Simulation summary

formula & space group & method & result \\
\hline
Nb-Fe-Zn compound Nb$_4$Fe$_5$Zn & P4/mmm & DFT (r2SCAN) & volume 14.2 Å³/atom \\
Ba-Mg-Cu compound BaMg$_5$Cu$_2$ & Immm & DFT (r2SCAN) & quadrupole coupling size (Cu) 4.65 MHz; highest NQR line (Cu) 2.36 MHz \\
Na2LaYS4 & P2/m & r2SCAN shifted to the HSE06 gap & onset of direct absorption at 1 per μm 3.75 eV; calculated onset above band gap 0.45 eV; onset of direct absorption at 10 per μm 3.92 eV; direct absorption at 589 nm 0.00 per μm; efficiency of an ideal solar cell 0.5 μm thick by direct absorption 0.4 % \\
potassium plutonium oxide K$_3$Pu$_2$O$_7$ & Cmc2$_1$ & r2SCAN+U & mean Bader charge (K) 0.86 e; mean Bader charge (Pu) 2.64 e; mean Bader charge (O) -1.12 e \\
rubidium dysprosium thulium oxide Rb$_3$Dy$_2$TmO$_6$ & C2/m & DFT (r2SCAN) & mean Bader charge (Rb) 0.81 e; mean Bader charge (Dy) 2.12 e; mean Bader charge (Tm) 2.14 e; mean Bader charge (O) -1.47 e \\
CsFe$_4$HC$_{13}$O$_{13}$ & Cc & r2SCAN+rVV10 shifted to the HSE06 gap & refractive index at 589 nm (along c) 2.01; refractive index at 589 nm (along b) 2.06; refractive index at 589 nm (along a) 2.22 \\
hafnium titanium phosphide HfTi$_2$P & Cmcm & DFT (r2SCAN) & elastic constant (C11) 232 GPa; elastic constant (C12) 90.4 GPa; elastic constant (C13) 126 GPa; elastic constant (C22) 292 GPa; elastic constant (C23) 77.9 GPa; elastic constant (C33) 254 GPa \\
Ca-Rh compound Ca$_4$Rh & Pm-3m & DFT (r2SCAN) & interband ε2 (3 eV) 5.6; interband ε2 (5 eV) 2.1 \\
C$_{12}$H$_{13}$NO$_4$S & P-1 & hybrid DFT (HSE06) & calculated band gap 4.27 eV \\
Pt$_2$Te$_4$Cl & R-3m & r2SCAN+rVV10 & interband ε2 (0.5 eV) 39; interband ε2 (0.75 eV) 15; interband ε2 (1 eV) 12; interband ε2 (1.25 eV) 22; interband ε2 (1.5 eV) 24; interband ε2 (2 eV) 26 \\
lanthanum iridium indium silicide La$_3$IrIn$_3$Si$_2$ & P-62m & DFT (r2SCAN) & volume 24.2 Å³/atom \\
Sc$_3$SiSe$_2$ & Immm & DFT (r2SCAN) & colour CIELAB (L*) 68; colour CIELAB (a*) 2; colour CIELAB (b*) 0.00; colour CIELAB (C*) 2 \\